Task: estimate the LC-ωPBE-D3(BJ)/SMD//B3LYP-D4 result for the aqueous cleavage of the Si-N bond of Si(OH)3-NHCH3 (a cluster model of SiCN) by H3PO4 (3 further explicit waters, etchant at 1 mol/L, associative path) (remark: this method missed its lab check; the change with temperature is unreliable; ωB97M-V's Si-N barriers are far below those from measured etch rates).
Answer: log10 k (Eyring, per bond, k in s⁻¹, 80 °C, 1 M etchant) 7.9 and log10 k (Eyring, per bond, k in s⁻¹, 160 °C, 1 M etchant) 9.0

Task: estimate the LC-ωPBE-D3(BJ)/SMD//B3LYP-D4 result for the aqueous oxidation of the In-P bond of InCl2(H2O)-PH2 (a cluster model of InP) by Br2 (3 further explicit waters, etchant at 1 mol/L, multistep oxidation) (remark: this method missed its lab check; the change with temperature is unreliable; rough, as its top isn't a saddle; the metal has fewer neighbors than in many solids, so may react far more easily than its film; the metal may hold too few waters; ωB97M-V's barriers on metals are below measured ones).
Answer: log10 k (Eyring, per bond, k in s⁻¹, 80 °C, 1 M etchant) 8.5

Task: estimate the r2SCAN-D4/SMD//B3LYP-D4 result for Ga–O bond cleavage in Ga(OH)₂(H₂O)-OGa(OH)₂(H₂O) (a cluster model of Ga₂O₃) by NH₃ in aqueous solution (3 additional explicit waters, etchant concentration 1 mol/L, via initial coordination of the entering group to the metal) (remark: this method missed its lab check; the change with temperature is unreliable; the metal has fewer neighbors than in many solids, so may react far more easily than its film; the metal may hold too few waters; ωB97M-V's barriers on metals are below measured ones; forms with a further bridge, which can be much lower, were left out).
Answer: log10 k (Eyring, per bond, k in s⁻¹, 80 °C, 1 M etchant) 6.9

Q: What does LC-ωPBE-D3(BJ)/SMD//B3LYP-D4 give for Ge–Ge oxidation in GeH(GeH₃)F–GeH₃ (Ge cluster model) by CH3CO3H(aq) (1 M etchant, +3 explicit H2O, multi-step oxidation) (remark: this method missed its lab check; the change with temperature is unreliable; ωB97M-V's barriers for Ge and SiGe are far above those from measured etch rates)?
A: The log10 k (Eyring, per bond, k in s⁻¹, 80 °C, 1 M etchant) is -9.5.